Computed values

| formula | space group | case | functional | remark | top zone-centre optical mode [cm-1] |
|---|---|---|---|---|---|
| tetragonal BaCu₂Bi₂ | P4/nmm | - | HSE06 hybrid DFT | without LO-TO splitting | 151 |
| orthorhombic ZrPdGeSi | Pmn2₁ | - | PET-OMat-S (machine-learned potential) | without LO-TO splitting | 313 |
| rhombohedral Pd₃Si₂ | R3̄m | +1.2% equibiaxial strain in (0001) | DFT (PBEsol) | without LO-TO splitting | 383 |
| tetragonal Ga₄BAs₅ | I4̄m2 | - | r2SCAN meta-GGA | without LO-TO splitting | 576 |